DFT results

* Bi$_2$Sb$_4$S$_4$Te$_5$, substitutional Sn on the Bi site (next to 2 S and 4 Te) in a sheet, 1 in 4: r2SCAN meta-GGA (remark: doubtful: the moment doesn't fit the electron count, so bands are partly filled on this k-mesh) theoretical largest eigenvalue gap in the neighborhood of the Fermi level 0.581 eV, theoretical energy gap between occupied and unoccupied states 0.000 eV
* TiPt$_5$, slab cut parallel to the (100) plane, about 10 Å thick, with Cu for the outermost Pt: r2SCAN meta-GGA density of electronic states g(E) within roughly 0.2 eV on either side of the Fermi level 0.661 states/eV per atom
* FePdNi2Pt (P1): EAM (force field) transverse elastic wave velocity in the polycrystal 1.974 km/s, Debye characteristic temperature from elastic data 286.4 K
* Pb$_3$SnSe$_3$Te(110) (P4mm), 15.7 Å film: WC E$_{vac}$ − E$_{VBM}$ 4.11 eV
* SnGe2Si5 (Pmm2), neutral Ge vacancy (site 2 of 2), 32-atom cell, from the pure elements: r2SCAN meta-GGA defect formation energy 3.04 eV
* SnSeTe (C2/m): rMGGAC density of electronic states g(E) within roughly 0.2 eV on either side of the Fermi level 0.236 states/eV per atom
* Fe$_4$Pt$_3$Pd$_2$(001) (C2/m), 7.7 Å film: EAM (force field) surface energy 3.11 J/m²
* In2O3 (R-3), (11-20) surface, 11.1 Å film: HSE06 hybrid DFT theoretical energy gap 2.41 eV; vs experimental value: bulk In2O3 (cubic bixbyite, Ia-3): band gap 2.9 eV (indirect)
* wolframite-type scandium tantalate: HSE06 hybrid DFT separation of the closest pair of atoms 1.889 Å
* AgAuPdSn (F-43m): BEEF-vdW theoretical energy gap 0.00 eV
* cubic magnesium silicide: HSE06 hybrid DFT theoretical largest eigenvalue gap in the neighborhood of the Fermi level 0.579 eV, theoretical energy gap between occupied and unoccupied states 0.579 eV; vs experimental value: band gap 0.78 eV (antifluorite)
* WReS$_4$ (P$\bar{1}$), isolated sheet, 1 layer: MACE-MPA-0 (machine-learned potential) (remark: doubtful: it includes the strain energy of another functional's geometry) heat of formation -0.56 eV/atom
* V$_5$Al$_2$C$_3$ (R$\bar{3}$m), neutral C interstitial, 40-atom cell, from the pure elements: DFT (PBEsol) defect formation energy 2.04 eV
* NbMoS2Se2 (Pm): HSE06 hybrid DFT density of electronic states g(E) within roughly 0.4 eV on either side of the Fermi level 0.261 states/eV per atom
* Mn$_5$NiS$_8$ (I$\bar{4}$m2), substitutional Ti on the Mn site (6-fold site), 1 in 10: HSE12s M$_{tot}$ per cell 15 μB, largest local magnetic moment (spin contribution) 4.174 μB
* ordered Hf$_{0.875}$Ti$_{0.125}$C (P4/mmm), neutral vacant C site (site 2 of 4), 32-atom cell, from the pure elements: HSE06 hybrid DFT (remark: doubtful: it includes the strain energy of another functional's geometry) defect formation energy 1.45 eV
* chalcopyrite copper aluminum diselenide, substitutional Ir on the Al site, 1 in 10: HSE06 hybrid DFT (remark: doubtful) theoretical largest eigenvalue gap in the neighborhood of the Fermi level 0.410 eV, theoretical energy gap between occupied and unoccupied states 0.410 eV; vs experimental value: undoped CuAlSe2 (I-42d): band gap 2.67 eV (direct)
* SrHfPt (P4/nmm), substitutional Sc on the Hf site, 1 in 8: DFT (PBEsol) substitution energy E$_{sub}$ -0.24 eV
* ScNi$_9$Ge$_2$ (P4/mmm), substitutional Si on the Ge site, 1 in 8: r2SCAN meta-GGA density of electronic states g(E) within roughly 0.4 eV on either side of the Fermi level 0.746 states/eV per atom
* TaTe$_2$Br$_2$ (C2/m): HSE06 hybrid DFT (remark: doubtful: it includes the strain energy of another functional's geometry) heat of formation -0.60 eV/atom
* Zn2SnSiP4 (I-4), In substituting for Si, 1 in 5: DFT (PBEsol) substitution energy E$_{sub}$ 1.05 eV
* CdCN$_2$ (cadmium cyanamide) (R$\bar{3}$m), substitutional Mn on the Cd site, 1 in 13: DFT-LDA M$_{tot}$ per cell 5.001 μB, largest local magnetic moment (spin contribution) 4.334 μB
* Y$_3$Rh$_2$NiIn$_3$ (P31m), substitutional Lu on the Y site, 1 in 9: DFT (PBEsol) density of electronic states g(E) within roughly 0.4 eV on either side of the Fermi level 0.642 states/eV per atom
* LiO$_3$ (lithium ozonide) (Imm2), (010) facet, 9.9 Å film: TASK (remark: doubtful) work function 6.39 eV